[r2SCAN] amorphous phase of In-Ga-Zn-O with 2:1:1 cation stoichiometry, H atom (neighbours In at 1.90 Å (which has 5 O), In at 1.98 Å (4 O); nearest O at 2.52 and 2.56 Å) at interstitial H (charge -1; as H on metal; nearest metals In at 1.9 Å, In at 2.0 Å, Ga at 3.2 Å, Ga at 3.3 Å and In at 3.3 Å) (remark: such values missed their lab check, which had only other elements; a learned potential made the glass; usually not the lowest form at this charge; the sign means little, as η is near 1): quadrupolar coupling C_Q(²H) = 0.030 MHz, η (EFG) = 0.99
[HSE06 on r²SCAN geometries] amorphous indium-gallium oxide (1:1 In:Ga), H atom (neighbours In at 1.81 Å (which has 4 O), In at 1.97 Å (4 O); nearest O at 2.69 and 2.74 Å) at an O vacancy holding one H (charge -1; as H on metal; the missing O was bonded to 3 In; nearest metals In at 1.6 Å, In at 2.1 Å, Ga at 3.1 Å, In at 3.5 Å and In at 3.6 Å) (remark: such values missed their lab check, which had only other elements; a learned potential made the glass; it may ionize in a larger cell; metals trap two of the electrons, and in HSE06 such forms are almost never as stable as charge +1): quadrupolar coupling C_Q(²H) = 0.066 MHz, η (EFG) = 0.17